Computed values

With rev-vdW-DF2, we obtain for an ordered monolayer of the phosphonic acid C6H2F5O3P (R-PO(OH)2 → RPO3H* + ½ H2, R = pentafluorophenyl) on pristine Cu(111) (remark: this kind of calculation missed its lab check) an optimal packing density among 2.6, 3.04 and 3.64 (lowest energy per molecule) of 3.64 molecules/nm². Calculations on an ordered monolayer of the silanetriol C11H26O4Si (O-H* + R-Si(OH)3 → O-Si(OH)2R* + H2O, R = 11-hydroxyundecyl) on OH-covered (0001) face of α-Al2O3 bearing 15.3 bridging OH groups per square nanometre with BEEF-vdW on rev-vdW-DF2 geometries (remark: this kind of calculation missed its lab check; the silanes aren't cross-linked) yield a most favorable packing density by energy per molecule (3.41 or 5.11) of 3.41 molecules/nm².